The reaction O-[C4H12NSi]* + HfCpCl3 → O-Hf(C5H5)Cl2* + [C4H12NSi]Cl (HfCpCl3 = trichloro(cyclopentadienyl)hafnium) at a full inhibitor layer of bis(dimethylamino)dimethylsilane (bound by SiMe2(NMe2)2 + H* → SiC4H12N* + C2H7N; 2.1 per nm²) on amorphous SiO2 surface with an OH density of 4.1 nm⁻² (1.45 nm² cell, gas at 10 Pa) was studied in transition-state theory on rev-vdW-DF2//r2SCAN+rVV10 (remark: not checked against measurements; one patch of a glass that a learned potential made; the slab has a lower form; with estimated vibrations), where its log10 of the first-order rate constant for reaction of the adsorbed species, in s⁻¹, at 250 °C equals -11.8.
Within transition-state theory on optB88-vdW//r2SCAN+rVV10, the reaction MoO2Br2 → MoO2Br* + Br* (opening one of the surface's Si-Si bonds) on Si(100)-(2×1) with two H per dimer, one on each dimer atom (1.18 nm² cell, gas at 10 Pa) (remark: r2SCAN+rVV10 missed its lab check on sticking probabilities; a lower path may exist; with estimated vibrations) is found to have a log10 of the first-order rate constant for reaction of the adsorbed species, in s⁻¹, at 250 °C of -4.8.
The reaction [C4H7O]* + Hf(MeCp)2Me(OMe) → Me* + [C4H7O]Hf(MeCp)2(OMe)* (Hf(MeCp)2Me(OMe) = methoxo(methyl)bis(methylcyclopentadienyl)hafnium) at a full inhibitor layer of butanal (bound by butanal → C4H7O* + ½ H2; 4.0 per nm²) on bare W(110) slab (1.48 nm² cell, gas at 10 Pa) was studied in transition-state theory on rev-vdW-DF2//r2SCAN+rVV10 (remark: not checked against measurements; from a constrained structure, not a true saddle; with estimated vibrations), where its log10 of the first-order rate constant for reaction of the adsorbed species, in s⁻¹, at 250 °C equals -14.3.
The reaction [C5H4N]* + Hf(NEtMe)4 → NEtMe* + [C5H4N]Hf(NEtMe)3* (Hf(NEtMe)4 = tetrakis(ethylmethylamido)hafnium) at a full inhibitor layer of pyridine (bound by pyridine → C5H4N* + ½ H2; 4.7 per nm²) on bare Cu(111) slab (1.48 nm² cell, gas at 10 Pa) was studied in transition-state theory on rev-vdW-DF2//r2SCAN+rVV10 (remark: not checked against measurements; a surface atom is drawn up, over an unknown barrier; from a constrained structure, not a true saddle; with estimated vibrations), where its log10 of the first-order rate constant for reaction of the adsorbed species, in s⁻¹, at 250 °C equals -23.1.